DFT results

Pt3RhSc3 (R-3), Zr_Sc center, doped with 16.7% zirconium by DFT (PBEsol) => density of states within about 0.4 eV of the Fermi level 0.520 states/eV per atom
Ni3Ti-type Pd3Ti, Au_Pd center (site 1 of 2), 1-in-36 replacement by HSE06 hybrid DFT => density of states within about 0.4 eV of the Fermi level 0.310 states/eV per atom
NiCaSi2, (11-20) slab, film thickness ~8 Å, plane indexed on the ordered lattice, La replacing the outermost Ca atoms by SG4 => density of states within about 0.2 eV of the Fermi level 0.433 states/eV per atom
Al6Ni (10-11) surface (R-3), film thickness 13.8 Å by EAM (force field) => surface energy 1.19 J/m2